Mo3 Se10 W2 (Cm, No. 8), 2D sheet, 1L by HSE06+D3(BJ) => theoretical smallest direct gap 1.931 eV, hole conductivity effective mass (directional harmonic mean) 0.471 m_e [expt.: bulk Mo0.6W0.4Se2 (alloy, P63/mmc): smallest direct gap 1.55 eV (single crystal, 300 K, A exciton transition energy, exciton binding not added, piezoreflectance)]
MgCd2Se3 (P-3m1), (10-10) surface, 6.8 Å film by HSEsol => theoretical E_gap 1.56 eV
Sc5 Si3 (P63/mcm, No. 193), Rh substituting for Sc (8-fold site), 1 of 20 replaced by r²SCAN => D(E) averaged from about 0.4 eV below to about 0.4 eV above EF 0.615 states/eV per atom
CaPtPdGa2 (I-4m2), neutral Ca vacancy, 25-atom cell, from the pure elements by PET-OMat-S (machine-learned potential) => E_form 2.75 eV
Al1 Ga1 S3 (R32, No. 155) by HSE06 => lattice parameter a 6.086 Å, unit-cell parameter c 16.47 Å
TiBi2 (I4/mcm) by PBEsol+DMFT => highest long-lived on-site d-electron moment in the paramagnetic (PM) phase 0.153 μB, largest instantaneous d-electron local moment 1.677 μB, quasi-particle mass in units of the bare band mass 1.164
Al1 Mg3 Zn8 (R3m, No. 160) by HSE03 => D(E) averaged from about 0.4 eV below to about 0.4 eV above EF 0.278 states/eV per atom
C3 In2 N3 Ti8 (P-3m1, No. 164), W substituting for Ti (next to 6 C), 12.5% W doping by mTASK => D(E) averaged from about 0.4 eV below to about 0.4 eV above EF 0.354 states/eV per atom
Hf1 N4 Nb1 Ti2 (Cmmm, No. 65), S substituting for N (next to 2 Hf, 2 Nb and 2 Ti), 1 of 16 replaced by r²SCAN => lattice parameter a 6.275 Å, b lattice parameter 8.792 Å, unit-cell parameter c 3.137 Å, mean dopant–neighbour distance over the 6 closest atoms 2.432 Å, volumetric strain based on volume per atom 3.854 %
Cu2CdGeS2Te2 (P1) by r²SCAN => lowest photon energy hν with α ≥ 10 μm⁻¹ 1.438 eV, reflectance (589 nm) 28.18 %, refractive index at 589 nm 2.970, Im(ñ) at 589 nm 0.884, refractive index at 193 nm 1.906, Im(ñ) at 193 nm 1.927
MnFe2Ga (Immm), (010) surface, 4.0 Å film by PBEsol+SOC => total magnetic moment per atom 2.04 Bohr magnetons per atom
Ca1 O4 Ti2 (Cmcm, No. 63) by optB88-vdW => D(E) averaged from about 0.4 eV below to about 0.4 eV above EF 0.446 states/eV per atom
Mn1 Nb1 Ru1 Ti1 (P4mm, No. 99), vanadium substituting for Mn, 1 of 8 replaced by r2SCAN+rVV10 => D(E) averaged from about 0.4 eV below to about 0.4 eV above EF 0.432 states/eV per atom
Br3 Cl1 Fr3 K1 (Amm2, No. 38) by HSE06 => volumetric mass density 4.304 g/cc, average nearest-neighbor distance 3.508 Å, lattice parameter a 5.126 Å, b lattice parameter 14.39 Å, unit-cell parameter c 10.29 Å, mean nearest-neighbour (NN) distance of bromine for a coordination number of 6 3.639 Å
As1 Mo1 (P-6m2, No. 187) by MS0 => cell volume per atom 15.8 Å3/atom
Ba1 Pd1 Sr2 (0 0 1) surface (Cmcm, No. 63), 10.4 Å thin film by r²SCAN => theoretical E_gap 0.00 eV